{"compound": "ReRh", "space_group": "Pmma", "system": "(100) surface", "method": "DFT (r2SCAN)", "E_surf [J/m2]": 2.9}
{"compound": "α-HfNBr", "system": "(001) surface", "method": "r2SCAN+rVV10", "E_surf [J/m2]": 0.1}
{"compound": "marcasite-type RuP2", "space_group": "Pnnm", "system": "(010) surface", "method": "DFT (r2SCAN)", "E_surf [J/m2]": 1.7}
{"compound": "Cd3I2", "space_group": "P-3m1", "system": "(0001) surface", "method": "r2SCAN+rVV10", "E_surf [J/m2]": 0.1}
{"compound": "KPtSb", "space_group": "P6_3/mmc", "system": "(0001) surface", "method": "DFT (PBE)", "E_surf [J/m2]": 0.3}
{"compound": "CaThSi3", "space_group": "Cmmm", "system": "(010) surface, another termination", "method": "r2SCAN+rVV10", "E_surf [J/m2]": 1.4}
{"compound": "stishovite (SiO2)", "system": "(110) surface", "method": "r2SCAN+rVV10", "E_surf [J/m2]": 1.7, "experiment": "SiO2 (phase not stated): mean surface energy 0.2577 J/m² (powder, filler surface in air, sum of dispersion and polar components, gravimetric wetting measurement)"}
{"compound": "AcCuSi", "space_group": "I41md", "system": "(110) surface", "method": "DFT (r2SCAN)", "E_surf [J/m2]": 1.0}
{"compound": "CaSn3", "space_group": "Pm-3m", "system": "(111) surface", "method": "r2SCAN+rVV10", "E_surf [J/m2]": 0.6}
{"compound": "CdI", "space_group": "C2/m", "system": "(100) surface", "method": "r2SCAN+D4", "E_surf [J/m2]": 0.1}
{"compound": "LiIrB", "space_group": "Fddd", "system": "(101) surface", "method": "DFT (PBE)", "E_surf [J/m2]": 1.7}
{"compound": "Nd2AuSi3", "space_group": "Imm2", "system": "(112) surface", "method": "DFT (r2SCAN)", "E_surf [J/m2]": 1.1}
{"compound": "YNi", "space_group": "Pm-3m", "system": "(210) surface, no spin", "method": "DFT (PBE)", "E_surf [J/m2]": 1.3}
{"compound": "Rb3TlAs2", "space_group": "Ibam", "system": "(100) surface", "method": "r2SCAN+rVV10", "E_surf [J/m2]": 0.2}
{"compound": "TaON", "space_group": "P2_13", "system": "(210) surface", "method": "DFT (r2SCAN)", "remark": "perhaps lowered by a distortion", "E_surf [J/m2]": 1.0}
{"compound": "BaRu3C", "space_group": "Pm-3m", "system": "(100) surface, another termination", "method": "DFT (r2SCAN)", "E_surf [J/m2]": 1.0}
{"compound": "CsZn2As2", "space_group": "I4/mmm", "system": "(103) surface", "method": "r2SCAN+rVV10", "E_surf [J/m2]": 0.5}
{"compound": "YMgSi", "space_group": "I4/mmm", "system": "(001) surface", "method": "DFT (r2SCAN)", "E_surf [J/m2]": 1.0}
{"compound": "ψ-Au3In2", "system": "(10-12) surface", "method": "r2SCAN+rVV10", "E_surf [J/m2]": 1.0}
{"compound": "Ir2Be", "space_group": "I4/mmm", "system": "(103) surface", "method": "DFT (PBE)", "E_surf [J/m2]": 2.2}
{"compound": "HgAs2O6", "space_group": "P-31m", "system": "(10-12) surface", "method": "r2SCAN+rVV10", "E_surf [J/m2]": 0.8}
{"compound": "Ba3BiO", "space_group": "Pm-3m", "system": "(100) surface", "method": "r2SCAN+rVV10", "E_surf [J/m2]": 0.5}
{"compound": "YSn2", "space_group": "Cmcm", "system": "(111) surface", "method": "DFT (PBE)", "E_surf [J/m2]": 0.8}
{"compound": "YSiCl5", "space_group": "C2/m", "system": "(010) surface", "method": "r2SCAN+D4", "E_surf [J/m2]": 0.1}